First-principles data

| formula | space group | functional | result |
|---|---|---|---|
| Na3 Pm1 Se6 Tb2 | #12 | r2SCAN+rVV10 | nearest neighbours (Tb–Se) 2.87 Å; nearest neighbours (Pm–Se) 2.93 Å; nearest neighbours (Na–Se) 2.98 Å |
| Ca3 Ge2 Ni4 | #12 | DFT-r2SCAN | nearest neighbours (Ni–Ge) 2.37 Å; nearest neighbours (Ca–Ni) 2.87 Å |
| OsNF3 | Cmcm | r2SCAN+rVV10 | nearest neighbours (Os–N) 1.77 Å; nearest neighbours (Os–F) 1.89 Å |
| BiSbOSe2 | P4/nmm | r2SCAN+rVV10 | nearest neighbours (Bi–O) 2.35 Å; nearest neighbours (Sb–Se) 2.54 Å |